| compound | space group | case | method | remark | quadrupole coupling eQVzz/h of ⁹¹Zr [MHz] | field-gradient asymmetry η |
|---|---|---|---|---|---|---|
| m-O₂Zr | - | Se_O, charge +3, spin 1/2, on the O site with 3 Zr at a mean 2.09 Å, about C1 symmetry, nucleus: Zr with 7 O at 2.03 to 2.30 Å and 1 Se at 3.54 Å, 3.54 Å from the atom with the most spin | HSE06 | this charge is never the stable one; the sign means little, as η is near 1 | 25.9 | 0.90 |
| ordered Hf₀.₅Zr₀.₅O₂ | #7 | F_O-W_Hf associate, polar orthorhombic phase, Hf and Zr in alternate (001) planes, charge -1, spin 1, on the O site with 2 Hf and 1 Zr at a mean 2.11 Å, about C1 symmetry, nucleus: Zr with 7 O at 2.07 to 2.34 Å and 1 W at 2.81 Å, 2.81 Å from the atom with the most spin | HSE06 | not checked against measurements | 36.6 | 0.12 |